With PET-OMat-S+D3(BJ) (machine-learned potential), we obtain for the W2MoSi6(001) surface (C222) (13.2 Å thin film) a γ_surf of 2.44 J m⁻².

Calculations on the (110) surface of RuNiAl2 (P4/mmm) (8.4 Å film) with r2SCAN yield a γ_surf of 2.13 J m⁻².

With LDA, we obtain for the LuNiP(110) surface (F-43m) (10.2 Å thin film) (remark: doubtful: it includes the strain energy of another functional's geometry) a γ_surf of 1.86 J m⁻².

Calculations on the (11-20) surface of BaSrCuO2Br (R3m) (8.2 Å film) with revTPSS (remark: doubtful: it includes the strain energy of another functional's geometry) yield a γ_surf of 0.52 J m⁻².

Calculations on the B1 hafnium nitride(001) surface (11.3 Å thin film) with PBE (remark: doubtful: it includes the strain energy of another functional's geometry) yield a γ_surf of 1.36 J m⁻².

Calculations on the ZrPtSi(001) surface (Pnma) (15.1 Å thin film) with rev-vdW-DF2 (remark: doubtful: it includes the strain energy of another functional's geometry) yield a γ_surf of 2.59 J m⁻².

Calculations on the Ta3Ge4Si2(001) surface (C2) (6.7 Å thin film) with MS2 (remark: doubtful: it includes the strain energy of another functional's geometry) yield a γ_surf of 2.37 J m⁻².

Calculations on the MgAgAs-type LuNiSb(110) surface (4.4 Å thin film) with r2SCAN (remark: doubtful: it includes the strain energy of another functional's geometry) yield a γ_surf of 1.38 J m⁻².

Calculations on the CoNiCu(100) surface (Imm2) (4.9 Å thin film) with EAM (force field) yield a γ_surf of 2.01 J m⁻².

Calculations on the tantalum pentoxide(010) surface (Cmmm) (13.1 Å thin film) with MACE-MPA-0 (machine-learned potential) yield a γ_surf of 0.69 J m⁻².

Calculations on the ordered Mg0.6Zn0.4O(100) surface (C2/m) (13.1 Å thin film) with rigid-ion Morse (force field) yield a γ_surf of 2.77 J m⁻².

With PBEsol, we obtain for the molybdenum mononitride(10-10) surface (P63/mmc) (12.3 Å thin film) a γ_surf of 2.33 J m⁻².

Calculations on the ordered Ga0.5Al0.5N(11-20) surface (P3m1) (6.3 Å thin film) with PBEsol yield a γ_surf of 2.10 J m⁻².

With PET-OMAD-S (machine-learned potential), we obtain for the (110) surface of SrMgSe2 (P4/mmm) (11.8 Å film) a γ_surf of 0.23 J m⁻².

With LDA, we obtain for the (001) surface of TlI (Fm-3m) (3.6 Å film) (remark: doubtful: it includes the strain energy of another functional's geometry) a γ_surf of 0.19 J m⁻².

With LDA, we obtain for the PtSeTe(11-20) surface (P3m1) (9.8 Å thin film) (remark: doubtful: it includes the strain energy of another functional's geometry) a γ_surf of 1.05 J m⁻².

With revPBE+D3(BJ), we obtain for the In3GaN3As(11-20) surface (P3m1) (8.9 Å thin film) (remark: doubtful: it includes the strain energy of another functional's geometry) a γ_surf of 0.78 J m⁻².

With revPBE, we obtain for the (100) surface of Ag3Sn (Pmmn) (7.2 Å film) (remark: doubtful: it includes the strain energy of another functional's geometry) a γ_surf of 0.37 J m⁻².

With PBEsol, we obtain for the TiMoSi4(110) surface (F222) (6.0 Å thin film) (remark: doubtful: it includes the strain energy of another functional's geometry) a γ_surf of 2.75 J m⁻².

Calculations on the ZrMoCN(11-20) surface (P3m1) (7.5 Å thin film) with LDA yield a γ_surf of 3.00 J m⁻².

With PET-MAD-S 1.6 (machine-learned potential), we obtain for the ordered In0.25Ga0.5Al0.25P(010) surface (Cm) (9.8 Å thin film) a γ_surf of 0.75 J m⁻².

Calculations on the Mn2Fe3(100) surface (C2/m) (6.9 Å thin film) with MEAM (force field) yield a γ_surf of 1.93 J m⁻².

With PBEsol, we obtain for the (10-10) surface of wurtzite InAs (P63mc) (7.5 Å film) a γ_surf of 0.46 J m⁻². When InAs (F-43m) is measured, the surface energy is 0.43 J/m² (single crystal, (110) face, indentation).

With rigid-ion Morse (force field), we obtain for the germanium dioxide(001) surface (I41/amd) (4.6 Å thin film) a γ_surf of 1.62 J m⁻².

With MACE-MPA-0 (machine-learned potential), we obtain for the AuCuSn2(10-10) surface (P-3m1) (3.7 Å thin film) a γ_surf of 0.47 J m⁻².

Calculations on the β-silicon nitride(0001) surface (4.4 Å thin film) with PBE (remark: doubtful: it includes the strain energy of another functional's geometry) yield a γ_surf of 2.94 J m⁻². As measured, Si3N4 (phase not stated) has a mean surface energy of 1.8 J/m² (powder, clean, not oxidised).

Calculations on the MnP-type palladium monosilicide(001) surface (Pnma) (6.0 Å thin film) with PBE (remark: doubtful: it includes the strain energy of another functional's geometry) yield a γ_surf of 1.52 J m⁻².

Calculations on the (110) surface of SrCaTe2 (P4/mmm) (19.4 Å film) with LAK (remark: doubtful: it includes the strain energy of another functional's geometry) yield a γ_surf of 0.32 J m⁻².

Calculations on the (10-10) surface of NbRu3Al2 (P-3m1) (15.0 Å film) with PET-MAD-S 1.6 (machine-learned potential) yield a γ_surf of 2.93 J m⁻².

Calculations on the (010) surface of KScBr4 (Cmmm) (21.2 Å film) with MACE-MPA-0 (machine-learned potential) yield a γ_surf of 0.01 J m⁻².

Calculations on the ordered Sc0.6In0.4N(110) surface (I4/mmm) (4.5 Å thin film) with vdW-DF-C09 (remark: doubtful: it includes the strain energy of another functional's geometry) yield a γ_surf of 1.34 J m⁻².

With PBEsol, we obtain for the (001) surface of TiO2-II (Pbcn) (4.9 Å film) a γ_surf of 1.03 J m⁻². In experiments on TiO2 (rutile, P42/mnm), the mean surface energy is 2.2 J/m² (anhydrous surface).